| Formula | System | Theory | Remark | Result |
|---|---|---|---|---|
| amorphous In-Ga-Zn oxide (In:Ga:Zn = 1:3:6) | Zn atom (bonded to 3 O; to 4 O without the defect; 1.43 Å from the defect) at an O vacancy (charge 0; the missing O was bonded to 1 Ga and 3 Zn; nearest metals Zn at 1.4 Å, Zn at 1.6 Å, Zn at 2.0 Å, Ga at 2.5 Å and Zn at 2.9 Å) | HSE06 on r2SCAN geometries | such values missed their lab check; a learned potential made the glass | ⁶⁷Zn quadrupole coupling C_Q (eQV_zz/h) 17.4 MHz |
| a-InGaZnO (In:Ga:Zn = 5:1:6) | Zn atom (bonded to 4 O; 3.88 Å from the defect) at an O vacancy holding two H (charge 0; as two H on metals; the missing O was bonded to 1 In, 1 Ga and 1 Zn; nearest metals Zn at 1.9 Å, Ga at 1.9 Å, In at 2.3 Å, Zn at 3.4 Å and Zn at 3.5 Å) | HSE06 on r2SCAN geometries | such values missed their lab check; a learned potential made the glass | ⁶⁷Zn quadrupole coupling C_Q (eQV_zz/h) 35.1 MHz |
| InGaZnO₄ in the amorphous state | Zn atom (bonded to 5 O; to 4 O without the defect; 3.74 Å from the defect) at an O vacancy (charge +2; the missing O was bonded to 1 In and 2 Ga; nearest metals Ga at 1.9 Å, Ga at 2.2 Å, In at 2.3 Å, Zn at 2.8 Å and Zn at 2.9 Å) | r2SCAN | such values missed their lab check; a learned potential made the glass | ⁶⁷Zn quadrupole coupling C_Q (eQV_zz/h) 7.8 MHz; quadrupolar asymmetry parameter η_Q 0.78 |
| amorphous gallium zinc oxide with an atomic Ga:Zn ratio of 1:1 | Zn atom (with a share of the trapped electrons; neighbours O at 1.87, 1.91 and 2.28 Å; nearest metal Ga at 2.51 Å; 1.9 Å from the defect) at an O vacancy holding one H (charge -1; as H on metal; the missing O was bonded to 2 Ga and 2 Zn; nearest metals Ga at 1.5 Å, Ga at 1.6 Å, Zn at 1.9 Å, Zn at 2.4 Å and Zn at 2.9 Å) | r2SCAN | such values missed their lab check; a learned potential made the glass; metals trap two of the electrons, and in HSE06 such forms are almost never as stable as charge +1 | ⁶⁷Zn quadrupole coupling C_Q (eQV_zz/h) 33.3 MHz; quadrupolar asymmetry parameter η_Q 0.44 |
| amorphous gallium zinc oxide with an atomic Ga:Zn ratio of 1:5 | Zn atom (bonded to 4 O; 2.66 Å from the defect) at interstitial H (charge +1; as a hydroxyl; nearest metals Zn at 2.6 Å, Zn at 2.7 Å, Zn at 2.8 Å, Zn at 3.0 Å and Zn at 3.0 Å) | HSE06 on r2SCAN geometries | such values missed their lab check; a learned potential made the glass; includes a lasting rearrangement of the glass | ⁶⁷Zn quadrupole coupling C_Q (eQV_zz/h) 17.8 MHz |
| amorphous indium zinc oxide with an atomic In:Zn ratio of 1:5 | Zn atom (bonded to 4 O; 3.28 Å from the defect) at an O vacancy holding one H (charge -1; as H on metal; the missing O was bonded to 4 Zn; nearest metals Zn at 1.8 Å, Zn at 1.9 Å, Zn at 2.1 Å, Zn at 2.7 Å and Zn at 3.1 Å) | HSE06 on r2SCAN geometries | such values missed their lab check; a learned potential made the glass; it may ionize in a larger cell; metals trap two of the electrons, and in HSE06 such forms are almost never as stable as charge +1 | ⁶⁷Zn quadrupole coupling C_Q (eQV_zz/h) -19.1 MHz |
| amorphous indium zinc oxide with an atomic In:Zn ratio of 1:3 | Zn atom (bonded to 4 O at 1.88 to 2.10 Å), defect-free quenched configuration #3 | LAK on r2SCAN geometries | such values missed their lab check; a learned potential made the glass | ⁶⁷Zn quadrupole coupling C_Q (eQV_zz/h) -25.3 MHz |
| amorphous gallium zinc oxide with an atomic Ga:Zn ratio of 5:1 | Zn atom (bonded to 4 O at 1.89 to 2.24 Å), defect-free quenched configuration #1 | r2SCAN | such values missed their lab check; a learned potential made the glass | ⁶⁷Zn quadrupole coupling C_Q (eQV_zz/h) 36.2 MHz; quadrupolar asymmetry parameter η_Q 0.49 |